{"compound": "RuSmGe", "space_group": "P4/nmm, no. 129", "method": "r2SCAN", "density of states within about 0.4 eV of the Fermi level [states/eV per atom]": 1.340, "spin polarisation near the Fermi level [%]": 72.91, "largest spin moment on one atom [μB]": 5.389}
{"compound": "orthorhombic perovskite strontium stannate", "space_group": "Pnma, no. 62", "system": "Lu_Sr defect, 1 in 8", "method": "PBEsol", "substitution energy [eV]": -0.4}